Calculated properties

## hydrogenated amorphous silicon, with 10% H (modelled as H12Si108), reaction Si-H + NH3 → Si-NH2 + H2 of one molecule with one Si-H bond, at one 1.5 Å bond picked as typical, with the attacked Si bonded to H at 1.50, Si at 2.30, Si at 2.32 and Si at 2.32 Å, and the leaving H to 1 Si
PBE0-D3(BJ) on r2SCAN+rVV10 geometries results
remark: barely checked against measurements; a learned potential made the glass; some cells of the glass have a lower form; probably about 0.2 eV too low, to judge by coupled cluster on molecules; the highest of 2 saddles
E_TS (vs. free gas + empty glass): 1.03 eV

## clean Si(111)-2×2 adatom surface, reaction Sb(CH3)3(g) → Sb(CH3)2* + CH3* (dissociative adsorption; Sb(CH3)2 goes to the Si rest atom and CH3 to the Si adatom) at an adatom and the nearest rest atom (bare Si and bare Si), 1.54 nm² cell
HSE06-D3(BJ)//r2SCAN+rVV10 results
remark: r2SCAN+rVV10 missed its lab check on barriers; a spin crossing wasn't calculated; the path was followed in a higher electronic state
transition-state energy relative to the separated reactants: -0.32 eV
barrier for the reverse reaction: 2.65 eV